{"formula": "Al0.3125Ga0.6875As0.9375P0.0625/Ge heterojunction (substrate: Ge(110))", "xc": "HSE06 with spin–orbit coupling", "valence-band edge of Al0.3125Ga0.6875As0.9375P0.0625 above that of Ge [eV]": -0.812, "computed band gap of Al0.3125Ga0.6875As0.9375P0.0625 [eV]": 1.772, "computed band gap of Ge [eV]": 0.716}
{"formula": "film of tetragonal Hf2Ge (112) on hexagonal BeO (0001)A", "xc": "r2SCAN+rVV10", "remark": "this method failed a lab check: work of separation", "work of separation W_sep [J/m2]": 2.35}